Cu2Al3 in P-3m1, free-standing 2.99 nm thick (0001) film, 30 atomic layers, both faces Al-terminated and cut 0.95 Å above the next Cu layer, 300 K, current along [1-100] | r2SCAN (remark: not checked against measurements; magnetic here, unlike the bulk, perhaps spuriously; another spin state competes) | ballistic conductance per width (Fermi level shifted by -0.2 eV) 22.1 G₀/nm | ballistic conductance per width (Fermi level shifted by -0.1 eV) 21.9 G₀/nm | ballistic conductance per width (Fermi level shifted by +0.1 eV) 19.9 G₀/nm | ballistic conductance per width (Fermi level shifted by +0.2 eV) 19.1 G₀/nm
IrSi in Pnma, free-standing 1.25 nm thick (101) film, 18 atomic layers, both faces Ir-terminated and cut 0.21 Å above the next Si layer, 300 K, current along [010] | r2SCAN (remark: not checked against measurements; magnetic here, unlike the bulk, perhaps spuriously; functionals differ widely on its moments) | ballistic conductance per width 9.52 G₀/nm | ballistic conductance per cross-sectional area 0.591 ×10¹⁵ S/m² | ratio to the bulk's ballistic conductance per area 0.869 | ratio to the bulk's conductivity (at the same constant relaxation time) 0.695 | share of the ballistic conductance in the majority spin channel 53 %
HfSi₂ (hafnium disilicide) in Cmcm, unsupported (001) film with a thickness of 0.73 nm, made, 4 atomic layers thick, [11̄0] transport direction, T = 300 K | PBEsol + non-self-consistent spin-orbit coupling on rescaled r2SCAN geometries (remark: not checked against measurements) | ballistic conductance per width 4.77 G₀/nm | ballistic conductance per cross-sectional area 0.511 ×10¹⁵ S/m² | ratio to the bulk's ballistic conductance per area 2.02 | ratio to the bulk's conductivity (at the same constant relaxation time) 2.52
WC (tungsten monocarbide) in P6̄m2, unsupported (0001) film with a thickness of 1.28 nm, made, 9 atomic layers, W-terminated on both sides, ordered F adlayer of 6.8 atoms/nm² on the top surface, T = 300 K, transport along [112̄0] | PBEsol + non-self-consistent spin-orbit coupling on rescaled r2SCAN geometries (remark: not checked against measurements) | ballistic conductance per width 6.35 G₀/nm | ballistic conductance per cross-sectional area 0.387 ×10¹⁵ S/m² | ratio to the bulk's ballistic conductance per area 1.29 | ratio to the bulk's conductivity (at the same constant relaxation time) 1.13 | ratio to the clean film's ballistic conductance (along the same crystal direction) 0.902
Ru (elemental ruthenium) in P6₃/mmc, unsupported (101̄0) film with a thickness of 1.17 nm, made, 10-layer slab, Ru-terminated on both sides with an as-cut outer interlayer spacing of 0.78 Å, ordered Cl adlayer on the top surface at 8.7 atoms/nm², transport along [0001] at 300 K | RPBE on rescaled r2SCAN geometries (remark: not checked against measurements; functionals differ widely on its moments; the adsorbed atoms are so close that they probably repel and overlap) | ballistic conductance per width (Fermi level shifted by -0.2 eV) 14.2 G₀/nm | ballistic conductance per width (Fermi level shifted by -0.1 eV) 14.2 G₀/nm | ballistic conductance per width (Fermi level shifted by +0.1 eV) 13.8 G₀/nm | ballistic conductance per width (Fermi level shifted by +0.2 eV) 17.1 G₀/nm
NbAs in I41md, free-standing 0.69 nm thick (100) film, 4 atomic layers, with 2.4 N atoms/nm² adsorbed in an ordered layer on the top face, 300 K, current along [010] | PBEsol on rescaled r2SCAN geometries (remark: not checked against measurements; functionals differ widely on its moments) | ballistic conductance per width (Fermi level shifted by -0.2 eV) 2.97 G₀/nm | ballistic conductance per width (Fermi level shifted by -0.1 eV) 3.14 G₀/nm | ballistic conductance per width (Fermi level shifted by +0.1 eV) 1.81 G₀/nm | ballistic conductance per width (Fermi level shifted by +0.2 eV) 1.75 G₀/nm
Re in P63/mmc, free-standing 2.95 nm thick (10-11) film, 28 atomic layers, both faces Re-terminated and cut 0.35 Å above the next layer, 300 K, current along [1-210] | PBEsol on rescaled r2SCAN geometries (remark: not checked against measurements) | ballistic conductance per width (Fermi level shifted by -0.2 eV) 36.7 G₀/nm | ballistic conductance per width (Fermi level shifted by -0.1 eV) 36.3 G₀/nm | ballistic conductance per width (Fermi level shifted by +0.1 eV) 36.2 G₀/nm | ballistic conductance per width (Fermi level shifted by +0.2 eV) 36.2 G₀/nm
CuAl₂ (copper dialuminide) in I4/mcm, unsupported (100) film with a thickness of 0.8 nm, made, ordered nitrogen adsorption at 3.5 atoms/nm² on the upper face of a slab of 8 atomic planes, each side ending in Al initially 1.09 Å from the Al plane beneath, conduction along [010] at 300 K | PBEsol on rescaled r2SCAN geometries (remark: not checked against measurements; partly reconstructed from the ideal cut) | ballistic conductance per width 5.52 G₀/nm | ballistic conductance per cross-sectional area 0.534 ×10¹⁵ S/m² | ratio to the bulk's ballistic conductance per area 0.560 | ratio to the bulk's conductivity (at the same constant relaxation time) 0.312 | ratio to the clean film's ballistic conductance (along the same crystal direction) 0.702
ZrSi₂ (zirconium disilicide) in Cmcm, unsupported (110) film with a thickness of 0.84 nm, made, 14-layer slab, Si-terminated on both sides, outermost Si–Si interlayer spacing 0.37 Å before relaxation, transport along [001] at 300 K | r2SCAN (remark: not checked against measurements) | ballistic conductance per width (Fermi level shifted by -0.2 eV) 5.24 G₀/nm | ballistic conductance per width (Fermi level shifted by -0.1 eV) 4.23 G₀/nm | ballistic conductance per width (Fermi level shifted by +0.1 eV) 4.55 G₀/nm | ballistic conductance per width (Fermi level shifted by +0.2 eV) 4.20 G₀/nm
PtAl in P2₁3, unsupported (100) film with a thickness of 1.22 nm, made, 10 atomic planes, top and bottom Al/Pt-terminated and truncated 0.92 Å above the next Al/Pt plane, ordered N adatoms on the top face at a coverage of 4.2 nm⁻², 300 K, in-plane transport along the better-conducting <100> axis | PBEsol on rescaled r2SCAN geometries (remark: not checked against measurements) | ballistic conductance per width 3.77 G₀/nm | ballistic conductance per cross-sectional area 0.240 ×10¹⁵ S/m² | ratio to the bulk's ballistic conductance per area 1.15 | ratio to the bulk's conductivity (at the same constant relaxation time) 0.912 | ratio to the clean film's ballistic conductance (along the same crystal direction) 0.738
ScAl in Pm3̄m, unsupported (110) film with a thickness of 0.72 nm, made, 3 atomic layers thick, [001] transport direction, T = 300 K | r2SCAN (remark: not checked against measurements) | ballistic conductance per width (Fermi level shifted by -0.2 eV) 6.08 G₀/nm | ballistic conductance per width (Fermi level shifted by -0.1 eV) 6.18 G₀/nm | ballistic conductance per width (Fermi level shifted by +0.1 eV) 5.61 G₀/nm | ballistic conductance per width (Fermi level shifted by +0.2 eV) 4.29 G₀/nm
Al₃Sc (scandium trialuminide) in Pm3̄m, unsupported (111) film with a thickness of 3.07 nm, made, 13 layers of atoms, upper face decorated with ordered oxygen adatoms (3.5 nm⁻²), J ∥ [12̄1], T = 300 K | r2SCAN (remark: not checked against measurements) | ballistic conductance per width (Fermi level shifted by -0.2 eV) 15.1 G₀/nm | ballistic conductance per width (Fermi level shifted by -0.1 eV) 14.5 G₀/nm | ballistic conductance per width (Fermi level shifted by +0.1 eV) 13.9 G₀/nm | ballistic conductance per width (Fermi level shifted by +0.2 eV) 13.8 G₀/nm